| formula | symmetry | method | mean Bader basin volume (C) [Å³] | mean Bader basin volume (H) [Å³] | mean Bader basin volume (O) [Å³] |
|---|---|---|---|---|---|
| C19H18O2 | P21 | r²SCAN+rVV10 | 10.6 | 6.5 | 17.7 |